Calculations on B_Ga-Be_i in gallium mononitride (GaN) (charge 0, atom: Be with 2 N at 1.64 to 1.66 Å, 1 B at 2.00 Å and 1 Ga at 2.09 Å, part of the defect) with r2SCAN ΔSCF (remark: such values missed their lab check, which had only other elements; functionals differ on Be's initial-state shifts) yield an initial-state term of ΔEB(Be 1s) (reference: Be on the Ga site, defect charge -1) of 0.31 eV and a core-hole screening contribution to the Be 1s binding-energy shift with respect to substitutional Be_Ga with charge -1 of -0.47 eV.